First-principles data

Compound & Space group & Case & Theory & Theoretical bandgap [eV] \\
\hline
V2PdNi & Cmmm & - & GGA-PBEsol & 0.00 \\
TaRuO₄ (100) & I4₁md, no. 109 & 10.2 Å thick layer & GGA-PBEsol & 0.00 \\
Au6CuIn2 & P42/mnm & - & HSE & 0.00 \\
CaScHf₂N₄ (110) & Imma, no. 74 & 4.6 Å thick layer & HSE & 0.00 \\